Calculated properties

Compound, System, Method, Remark, Bond length O-Si [Å], Bond length O-Si (to the adsorbate) [Å]
α-cristobalite SiO2(101) with 4.9 Q³ silanols/nm², "surface O atom (bonded to Si, and to Si of the adsorbate; level with the adsorbate-free surface's top heavy atom) beside the adsorbed product of the step O-SiMe2(NMe2)* + H2O2 → O-SiMe2(OOH)* + HNMe2 (earlier: SiMe2(NMe2)2 binds at O-H and loses NMe2 as HNMe2), surface concentration Γ = 0.61 nm⁻²", r2SCAN+rVV10, the product may have lower forms, 1.60, 1.63